Calculated properties

Compound & Space group & System & Theory & Remark & Surface energy [J/m²] \\
\hline
Ba8W7N24Te & P1 & (-111) surface & r2SCAN & - & 0.44 \\
Ir2BaO6 & R3 & (02-21) slab & r2SCAN & - & 0.92 \\
Hg2Ti4N & Fd-3m & (331) slab & r²SCAN+rVV10 & - & 1.75 \\
La16MnO16Se3S8 & Fmm2 & (010) surface & r2SCAN & - & 0.75 \\
AlIn2N3 & Imm2 & (010) slab & r²SCAN+rVV10 & - & 1.95 \\
Ga2TcHf2 & P4/mbm & (211) slab & r2SCAN & - & 2.02 \\
BaPt2P3 & P21/c & (100) surface & r2SCAN & - & 1.02 \\
SnPdHo & P-62m & (30-32) slab & r2SCAN & - & 1.18 \\
CuNd2RbS4 & Cmcm & (130) slab & r²SCAN+rVV10 & may be polar & 0.80 \\
Sr3NiZn2 & Pnma & (101) surface & r²SCAN+rVV10 & - & 0.49 \\
Ga2Te5 & C2/m & (001) slab & r²SCAN+rVV10 & - & 0.15 \\
Hf2AcN3 & P-3m1 & (0001) slab & r2SCAN & - & 1.26 \\
Sc3GeSe2 & Immm & (001) slab & r²SCAN+rVV10 & - & 1.05 \\
Zr5Se4 & I4/m & (210) surface & r2SCAN & - & 0.72 \\
Al2W3GeSi3 & C2 & (130) slab & r2SCAN & - & 2.27 \\
GaSc6S4 & Cmcm & (130) slab, differently terminated & PBEsol & - & 1.14 \\